Crystal, System, Functional, Remark, Log10 of the uptake rate on Ru(0001) over that on SiO2 (150 °C), Log10 of the uptake rate on Ru(0001) over that on SiO2 (250 °C)
bare Ru(0001) versus amorphous SiO2 with 4.1 OH per nm², "initial uptake of RuO4 after the inhibitor butyl(dimethylamino)dimethylsilane (100 Pa; a full layer wherever it stays), precursor at 10 Pa", transition-state theory on rev-vdW-DF2//r2SCAN+rVV10 (no better than guessing on published processes), "this method missed its lab check on sticking probabilities; first steps on ideal surfaces, not a film's selectivity; one patch of a glass that a learned potential made; the slab has a lower form; this approach missed its lab check on selectivity; uptake on Ru(0001) may be too high; uptake on SiO2 may be too high", 8.6, 8.5